crystal & system & functional & remark & result \\
\hline
amorphous Al$_2$O$_3$ with 7.2 OH/nm² & reaction O-H* + InMe3 → O-InMe2* + CH4 (InMe3 = trimethylindium) at a full inhibitor layer of aniline (bound by aniline + OH* → C6H6N* + H2O; 4.5 per nm²), less one molecule per cell,, 1.11 nm² cell & optB88-vdW//r2SCAN+rVV10 & not checked against measurements; one patch of a glass that a learned potential made; the slab has a lower form & TS energy relative to separated reactants 0.17 eV; barrier height measured from the adsorbed state 1.40 eV; shift of the transition-state energy by the inhibitor, inhibited less uninhibited surface, each at its best site 1.05 eV; reaction energy before product desorption, relative to the separated reactants -1.34 eV; overall energy change of reaction from isolated reactants to isolated products -1.60 eV \\
bare W(110) & reaction Mo(C6H6)2 → Mo(C6H6)* + C6H6* at a full inhibitor layer of butanethiol (bound by BuSH → C4H9S* + ½ H2; 6.1 per nm²), 1.48 nm² cell & optB88-vdW//r2SCAN+rVV10 & not checked against measurements; a structure isn't fully relaxed; from a constrained structure, not a true saddle; the inhibitors move aside, over an unknown barrier & TS energy relative to separated reactants 8.72 eV; shift of the transition-state energy by the inhibitor, inhibited less uninhibited surface, each at its best site 11.49 eV \\